W2MoSi6 [Fmmm], neutral W-site vacancy, supercell size: 27 atoms by DFT (PBEsol) → density of states N(E) averaged over approximately E_F ± 0.4 eV 0.163 states/eV per atom
chromium nitride [I4/mmm], O at the N position, substituted fraction x = 1/16 by AM05 (remark: doubtful) → density of states N(E) averaged over approximately E_F ± 0.4 eV 0.693 states/eV per atom, spin polarisation near the Fermi level 0.77 %
Lu2AlGaB8 [Amm2], neutral Ga-on-Lu antisite, 24-atom cell by r²SCAN+SOC → density of states N(E) averaged over approximately E_F ± 0.4 eV 0.149 states/eV per atom
Ti2HfCN2 [Immm], with -0.8% equibiaxial strain parallel to (100) in the ordered crystal's frame by r2SCAN meta-GGA → density of states N(E) averaged over approximately E_F ± 0.4 eV 0.307 states/eV per atom
Sr2RuSnO6 [I4/m], Ga at the Ru position, substituted fraction x = 1/4 by r2SCAN meta-GGA (remark: doubtful) → density of states N(E) averaged over approximately E_F ± 0.4 eV 0.179 states/eV per atom, spin polarisation near the Fermi level -99.68 %
Fe2AlO4 spinel [Fd-3m] by DFT (PBE) → density of states N(E) averaged over approximately E_F ± 0.4 eV 0.375 states/eV per atom, spin polarisation near the Fermi level -90.07 %, highest spin magnetic moment among all atomic sites 3.973 μ_B
NbWMo2S8 [Pmm2] by rev-vdW-DF2 → density of states N(E) averaged over approximately E_F ± 0.4 eV 0.230 states/eV per atom
W2AlSi3 [P4mm] by DFT (PBE) → density of states N(E) averaged over approximately E_F ± 0.4 eV 0.331 states/eV per atom